Calculated properties

[DFT-r2SCAN] GaIn₂Ni₉ (P4/mmm): compression modulus = 181 GPa
[DFT-r2SCAN] Ni₄TaHf (Imma): ratio of absorption cross-section to particle volume for a small sphere suspended in water at wavelengths of 400 to 700 nm = 7.0 μm²/μm³, ratio of absorption cross-section to particle volume for a small sphere suspended in water at wavelengths of 700 to 1350 nm = 6.6 μm²/μm³
[DFT-r2SCAN] Os₂Y₂Ge₂B (C2/m): Fermi-level DOS projected onto Y 4d orbitals (per eV per Y atom) = 0.53, Fermi-level DOS projected onto Os 5d orbitals (per eV per Os atom) = 0.38, Fermi-level DOS projected onto Ge 4s orbitals (per eV per Ge atom) = 0.021, Fermi-level DOS projected onto Ge 4p orbitals (per eV per Ge atom) = 0.11, Fermi-level DOS projected onto B 2p orbitals (per eV per B atom) = 0.13
[DFT-r2SCAN] AlCo₄Ge (Pmc2₁): Bader partial charge averaged over Co sites = -0.47 e, Bader partial charge averaged over Al sites = 1.96 e, Bader partial charge averaged over Ge sites = -0.08 e
[DFT-r2SCAN] Ti4PdPt (P4/mmm): R(450 nm) = 56 %, R(550 nm) = 62 %, R(633 nm) = 62 %, R(650 nm) = 61 %
[r2SCAN+rVV10] SnY₆Se₄ (Cmcm), Mössbauer signal from 119Sn nuclei: Sn isomer shift relative to CaSnO₃ or SnO₂ = 1.77 mm/s, quadrupole splitting (QS) at the Sn site = 0.92 mm/s, Vzz at the Sn nucleus = -10.6 ×10²¹ V/m², EFG asymmetry (Sn) = 0.55
[DFT-r2SCAN] YSc2Ag4Si4 (Immm): ε1 at 633 nm = 8.9, ε2 at 633 nm = 21
[r2SCAN+rVV10 shifted to the HSE06 gap] HgNaFrSe₂ (Cmme): na(589 nm) = 2.15, index of refraction along b at a wavelength of 589 nm = 2.43, c-axis refractive index at 589 nm = 2.38
[DFT-r2SCAN] TiNi₂Si (P6₃/mmc): average interband dielectric loss factor ε″ over the 800–2500 nm band = 21
[DFT-r2SCAN] Al₅GaLa₂ (Amm2): formation enthalpy = -0.51 eV/atom
[DFT-r2SCAN] Al₂Cu₄CrTi (P4/mmm): Bader partial charge averaged over Ti sites = 1.34 e, Bader partial charge averaged over Cr sites = 0.68 e, Bader partial charge averaged over Cu sites = -1.14 e, Bader partial charge averaged over Al sites = 1.28 e
[r2SCAN+U] PuHg₂F₈ (I4̄): calculated direct band gap = 2.35 eV, calculated electronic band gap Eg with SOC included = 2.23 eV